Simulation summary

According to DFT (PBEsol), Al2SeS in P2/m has a mean Al-site bond distance (CN = 4) of 2.429 Å. At the DFT (r2SCAN) level, In3AlP2Sb2 in Cm shows a mean Al-site bond distance (CN = 4) of 2.572 Å. At the DFT (r2SCAN) level, Al4PAsBiSb in Pm shows a mean Al-site bond distance (CN = 4) of 2.565 Å. At the DFT (PBEsol) level, Al2SSe2 in Cc shows a mean Al-site bond distance (CN = 4) of 2.375 Å. According to DFT (r2SCAN), Hf2Al2C3 in C2/m has a mean Al-site bond distance (CN = 4) of 2.067 Å. According to DFT (r2SCAN), NaAlAs in C2/m has a mean Al-site bond distance (CN = 4) of 2.567 Å. At the DFT (r2SCAN) level, Al2Ga2STe5 in Cm shows a mean Al-site bond distance (CN = 4) of 2.521 Å. According to DFT (PBEsol), Al3GaPAs3 in Cm has a mean Al-site bond distance (CN = 4) of 2.435 Å. At the hybrid DFT (HSE06) level, Al2Hf2O7 in C2/m shows a mean Al-site bond distance (CN = 4) of 1.774 Å. According to r2SCAN+D3(BJ), AlTe in C2/m has a mean Al-site bond distance (CN = 4) of 2.641 Å. According to r2SCAN+D3(BJ), Al4Ge4Te3S in Pm has a mean Al-site bond distance (CN = 4) of 2.548 Å.